Computed values

r²SCAN run on amorphous In-Ga-Zn-O (In:Ga:Zn = 2:1:2), O atom (bonded to 2 In, 1 Ga and 1 Zn; to 2 In and 1 Ga without the defect; 1.72 Å from the defect) at interstitial H (charge -1; as a hydroxyl; nearest metals Ga at 2.3 Å, In at 2.4 Å, In at 2.6 Å, Zn at 2.7 Å and In at 2.9 Å) (remark: such values missed their lab check; a learned potential made the glass; metals trap two of the electrons, and in HSE06 such forms are almost never as stable as charge +1) finished: quadrupole coupling C_Q of ¹⁷O = -3.84 MHz, field-gradient asymmetry η = 0.83